Computed values

crystal; symmetry; system; method; remark; result
TiMnCoGe (titanium manganese cobalt germanide); F-43m; (110) slab, film thickness 4.1 Å; optPBE-vdW; doubtful; computed band gap 0.00 eV
WPt12 intermetallic; Im-3; (001) slab, film thickness 11.1 Å; r²SCAN; -; density of states within about 0.2 eV of the Fermi level 1.138 states/eV per atom
Ti2Pt2NiCuAl2; P-4m2; Ga substituting for Cu (Ga_Cu), substitution level 1/4; HSE06; -; substitution energy 0.31 eV
W3RuIr2 intermetallic; P4/mmm; (101) slab, film thickness 10.7 Å; r²SCAN; -; work function 4.57 eV
Pt5S5Se3Te2; P3m1; -; r²SCAN+D3(BJ); -; density of states within about 0.4 eV of the Fermi level 0.251 states/eV per atom
Pt2Cu intermetallic; Cmcm; (100) slab, film thickness 3.8 Å; HSE06; -; work function 5.19 eV
Pt2Cu2Al intermetallic; R-3m; Pd substituting for Pt (Pd_Pt), substitution level 1/14; r²SCAN; -; substitution energy 0.04 eV
Zr2Ni2Sn intermetallic; P42/mnm; (100) slab, film thickness 7.0 Å; PBEsol; -; work function 3.77 eV